Q: What does r2SCAN+rVV10 give for the hexagonal MnSb(10-10)/cubic CuI(110) interface (remark: this method failed a lab check: work of separation)?
A: The work of separation is 0.763 J/m².

Q: What does r2SCAN+rVV10 give for the monoclinic ZrO2(11-1)/hexagonal CdSe(10-10) interface?
A: The work of separation is 0.648 J/m², the shortest distance across is 2.37 Å and the interface dipole is -0.713 eV.

Q: What does r2SCAN with HSE06 band edges give for a Gd3Si5/BeTe(001) Schottky junction (remark: this method failed a lab check: a barrier's change between two contacts on one III–V crystal; this method failed a lab check: a barrier's change between two nitrides or other such compounds on Si or Ge; 4f levels left out)?
A: The electron barrier is 2.12 eV and the hole barrier is 0.283 eV.

Task: estimate the r2SCAN+rVV10 result for the orthorhombic InGaN2(100) [wurtzite (11-20)]/orthorhombic AlGaN2(010) [wurtzite (10-10)] interface, lattice match 2.
Answer: work of separation 1.50 J/m², shortest distance across 1.96 Å and interface dipole -0.163 eV